Simulation summary

zinc blende SiGe by GFN1-xTB (tight binding) -> shear modulus (VRH average) 39.23 GPa, VRH-averaged elastic modulus E 100.5 GPa, elastic stiffness c11 114.6 GPa, elastic stiffness c12 57.30 GPa, elastic stiffness c44 48.44 GPa
CuAu-ordered Ga₂PAs [P-4m2, no. 115] by DFT (PBE) -> shear modulus (VRH average) 45.93 GPa, VRH-averaged elastic modulus E 112.7 GPa, elastic stiffness c11 138.1 GPa, elastic stiffness c12 21.19 GPa, elastic stiffness c13 46.67 GPa
Cs2AgLaCl6 [Fm-3m] by DFT (PBE) -> shear modulus (VRH average) 6.10 GPa, VRH-averaged elastic modulus E 16.74 GPa, elastic stiffness c11 29.40 GPa, elastic stiffness c12 17.96 GPa, elastic stiffness c44 6.37 GPa
Sn2Ge3Si3 [Cm] by GFN1-xTB (tight binding) -> shear modulus (VRH average) 29.72 GPa, VRH-averaged elastic modulus E 78.43 GPa